Computed values

PBEsol on HSE06 geometries predicts that the Be_Al-Ge_Al associate in wurtzite AlN in P63mc (charge +1, spin 1/2, about C1 symmetry, nucleus: Al with 4 N at 1.86 to 1.90 Å, 1.88 Å from the atom with the most spin) has a quadrupole coupling constant C_Q(²⁷Al) of -3.85 MHz and a net spin within the atom's Voronoi cell of 0.001 electrons.